First-principles data

| compound | symmetry | case | functional | remark | net spin within the atom's Voronoi cell [electrons] |
|---|---|---|---|---|---|
| diamond cubic Si | - | Y_{i}, charge 0, spin 3/2, about Td symmetry, nucleus: Y with 10 Si at 2.56 to 2.84 Å, part of the defect and with the most spin | DD-PBE0 on HSE06 geometries | the ground state is unsure; probably depends on the cell's size | 0.383 |
| 4H-SiC | P63mc | interstitial N next to interstitial O, 4H polytype, charge 0, spin 1/2, about Cs symmetry, nucleus: Si with 4 C at 1.84 to 1.89 Å, 2.67 Å from the atom with the most spin, mean of 2 alike | DD-PBE0 on HSE06 geometries | this charge is never the stable one | 0.067 |